Simulation summary

Compound & Space group & Case & Method & Remark & Result \\
\hline
LaMg$_{4}$Cu & #189 & - & isotropic Eliashberg theory in r2SCAN & - & T$_{c}$ (iso. Eliashberg, r2SCAN, incl. any SOC correction) 0.0 K \\
Sr2Ti3O8 & Cmm2 & - & HSEsol & - & V/N 11 Å^3/atom \\
YAl3N4 & Cm & - & r2SCAN & - & formation energy per atom -1.4 eV atom⁻¹ \\
Sc$_{3}$SnN$_{2}$ & #194 & (10-12) surface & r2SCAN & - & E$_{surf}$ 1.5 J/m2 \\
cubic antiperovskite Ca$_{3}$PN & - & - & r2SCAN+rVV10 & - & energy separation to the next conduction band at the CBM 0.00 eV; smallest energy separation to the next band among states near the valence band maximum 0.00 eV; hole effective mass in the lightest direction 0.44 m0; highest hole effective mass in any crystal direction 0.44 m0; energy separation between the VBM and the opposite-spin valence band edge 0.00 eV; energy separation to the next band at the valence band maximum 0.00 eV \\
Ca$_{3}$RhN$_{3}$ & #176 & - & r2SCAN & - & net magnetization 0.0 μB/atom \\
Mg$_{5}$Se$_{4}$S & #71 & - & perturbation theory (r2SCAN) & - & ε$_{∞}$ (AMSET input) 5.6 \\
Ag$_{2}$HgSnTeS$_{3}$ & #8 & (001) surface & r2SCAN+rVV10 & may be polar & E$_{surf}$ 0.8 J/m2 \\